formula	symmetry	theory	bulk modulus [GPa]
AlPS4	I-4	r2SCAN meta-GGA	27
C15 CaNi2	Fd-3m	r2SCAN meta-GGA	100